We ran r2SCAN+rVV10 on Al3 Ga2 P5 [R3m] (pressure: 2 GPa) and found that its calculated Eg is 1.70 eV.
We ran LDA on S3 Te1 W2 [P1] and found that its calculated Eg is 0.79 eV.
We ran HISS on Ag1 Te2 Y1 [P2_12_12_1] and found that its calculated Eg is 1.57 eV.
When unstrained MgSiO3 (enstatite, Pbca) is measured, the band gap is 8.8 eV (300 K, normal-incidence specular reflectance). We ran r2SCAN on MgSiO3 [Ibam] (+1.12% shear strain between [001] and [010]) and found that its calculated Eg is 4.98 eV.